rock salt AlN with Zn on 12.5% of the cation sites and W on 4.17% of the cation sites (stress-free, one quasi-random Al40Zn6W2N48 cell) was studied in LDA (remark: not checked against measurements), where its cell length a equals 4.066 Å.